DFT results

Calculations on Sr4ZnCd (Cmmm, no. 65) with HSE yield a formation energy of -0.15 eV/atom. With r2SCAN+D3(BJ), we obtain for HfV3S3Se5 (P3m1) a formation energy of -1.08 eV/atom. Calculations on HfZrRe4 (F-43m, no. 216) with TPSS yield a formation energy of -0.33 eV/atom. With r²SCAN, we obtain for CaTi2O4 (Cmcm, no. 63) a formation energy of -3.24 eV/atom. Calculations on Rb6OTe2 (P-3m1, no. 164) with r²SCAN yield a formation energy of -1.19 eV/atom. With N12, we obtain for CsKLi2O2 (Cm, no. 8) a formation energy of -1.27 eV/atom. With HSE, we obtain for PdAgO2 (P2/m, no. 10) a formation energy of -0.31 eV/atom. Calculations on Sr2PtGe (Amm2) with rev-vdW-DF2 yield a formation energy of -0.71 eV/atom. With r2SCAN+D3(BJ), we obtain for RbNa2LaI6 (R3, no. 146) (remark: doubtful: it includes the strain energy of another functional's geometry) a formation energy of -1.84 eV/atom. Calculations on CdZn3Te4 (Pmm2) with r²SCAN yield a formation energy of -0.56 eV/atom. Calculations on Ba2Y2AgAuSe2Te4 (Amm2, no. 38) with vdW-DF3-opt1 yield a formation energy of -1.41 eV/atom. With PET-MAD-S 1.6 (machine-learned potential), we obtain for Al6N2P2SbAs (P1, no. 1) a formation energy of -0.66 eV/atom. Calculations on Hg2Cd2Se2TeS (P1, no. 1) with r²SCAN yield a formation energy of -0.46 eV/atom. Calculations on HfZn3 (P63/mmc, no. 194) with MS2 (remark: doubtful: it includes the strain energy of another functional's geometry) yield a formation energy of -0.22 eV/atom. Calculations on Mg2Sn4Te2SSe3 (Cm) with GGA-PBEsol yield a formation energy of -0.60 eV/atom. Calculations on Mg3In2 (P-3m1) with DFT-LDA (remark: doubtful: it includes the strain energy of another functional's geometry) yield a formation energy of -0.02 eV/atom.